Compound, Case, Method, Remark, Result
HfCl4 adsorbed on bare tetragonal SrTiO3(001) with SrO termination, "adsorbed as the whole molecule, 0.83 per square nanometre", r2SCAN+rVV10, the real surface's reconstruction is left out; a bond of the surface opens, "E_def(surface) 1.52 eV; adsorbate deformation energy 2.73 eV; adsorbate-surface interaction energy E_int at the adsorbed geometry -8.82 eV; E_ads,nl (nonlocal dispersion part of the adsorption energy) -0.42 eV; ΔZPE_ads 0.03 eV; highest-frequency harmonic mode of the adsorbate 315 cm-1"
free-standing (100) slab of polar orthorhombic (Pca21) ZrO2 with 6 cation layers, "polar axis c, 1×2 cell, bare, doped with 1 La for Zr and 1 interstitial H per 51 Å² cell, dopants in the second cation layer", LDA on r2SCAN+rVV10 geometries, the same calculation in r2SCAN+rVV10 missed its lab check; includes a move of the H to the surface, La segregation energy with respect to the middle of the slab (negative values favour segregation) -0.887 eV per La
"layered hexagonal Al0.67Sc0.33N doped with 16.7 cat% Ga, held flat", "σ = 0, single SQS configuration, Al24Sc16Ga8N48", LDA, -, unit-cell parameter a 3.413 Å; c-axis length 4.290 Å
single Hf_Ir defect on a site 2.2 Å under the stepped (211) surface of Ir, -, RPBE on rescaled rev-vdW-DF2 geometries, the same calculation in rev-vdW-DF2 missed its lab check on pure metals, "substitutional formation energy E_form (Hf supplied by solid hafnium, Ir removed to solid iridium) -2.72 eV; segregation energy ΔE_seg referenced to a like site 4.6 Å beneath the surface (negative values favour this site) -0.58 eV"